DFT results

At the optB88-vdW on rev-vdW-DF2 geometries level, an ordered monolayer of the silanetriol C8H20O3Si (O-H* + R-Si(OH)3 → O-Si(OH)2R* + H2O, R = octyl) on hydroxylated monoclinic HfO2(001), with 7.6 bridging OH per nm² (3.79 molecules per nm², 1 per cell) (remark: this kind of calculation missed its lab check; such changes were mostly too negative; the silanes aren't cross-linked) shows a ΔWF upon coating (vacuum-level offset, band bending not included) of -0.59 eV.

At the HSE06 ΔSCF on r2SCAN+rVV10 geometries level, a surface Zr atom (bonded to 6 O, and to Cl of the adsorbate; 1.1 Å below the adsorbate-free surface's top heavy atom; one of 2 alike) beside intact adsorbed SiHCl3 on pristine monoclinic ZrO2(-111) (adsorption density 0.75 nm⁻²) (remark: its lab check passed, but had no case like this; its calibration, in a metal, may not carry over; at best metastable, as a reacted form is lower; less sure for a transition metal in a compound) shows an EB(Zr 3d5/2) (adsorbate-free surface E_vac = 0, calibrated to one experimental line) of 186.88 eV.